Simulation summary

r2SCAN+rVV10 gives Se_{P} (next to 1 Al and 3 Ga) in Ga₆AlP₂As₅ in Cm (1 in 6) a substitution energy of 0.88 eV.
HSE06 gives Mg₂Pd₅PtB in I4mm a theoretical band gap of 0.00 eV.
r2SCAN predicts that the (100) face of Hf₃RhCo₂ in Cmmm (9.0 Å film) has a mean distance to the nearest neighbour of 2.615 Å, a distance between the film's outermost nuclei of 6.822 Å and a shortest distance between two atoms of 2.519 Å.
r2SCAN gives Sc₂Mn₃ZnCd₃ in Cm a density of 7.447 g/cm³, a mean distance to the nearest neighbour of 2.645 Å, a lattice constant a of 8.645 Å, a lattice constant b of 4.865 Å, a lattice constant c of 8.088 Å and a β of the conventional cell of 120.5 °.
r2SCAN+D3(BJ) gives Asᵢ× in Te₃As₄ in C2/m (42-atom cell, As-rich) (remark: doubtful: it includes the strain energy of another functional's geometry) a formation energy of 1.79 eV.
HSEsol predicts that Vac_{Te}× (next to 3 Hf) in a sheet of Hf₂TiTe₆ (27-atom cell) has a density of states within about 0.4 eV of the Fermi level of 0.386 states/eV per atom.
SevenNet-0 (machine-learned potential) predicts that Se_{O} (site 2 of 3) in Sn₅O₆ in P2₁/c (1 in 24) (remark: doubtful: it includes the strain energy of another functional's geometry) has a substitution energy of 2.47 eV.
r2SCAN gives the (010) face of ScZrZn₂ in Cmcm (14.0 Å film) a surface energy of 1.60 J/m2.
PET-OMat-S (machine-learned potential) predicts that Ni substituting for Co in MgLaCoAl2 in P4/mmm (1 in 8) has a substitution energy of -0.11 eV.
r2SCAN gives Au_{Ni} in CaYNi₄Si₄ in Cmmm (1 in 12) a density of states within about 0.4 eV of the Fermi level of 0.585 states/eV per atom.
r2SCAN predicts that Al_{Ga} in ZrCu₂Ga in Fm3̄m (1 in 8) has a lattice constant a of 6.184 Å, a mean distance from the doped site to its 8 nearest neighbours of 2.650 Å and a change in volume per atom of 0.143 %.
r2SCAN gives a (001) slab of Au₂Cu₃Al₂ (about 13 Å thick (on the ordered crystal's own axes), with Si for the outermost Al) a density of states within about 0.2 eV of the Fermi level of 0.396 states/eV per atom.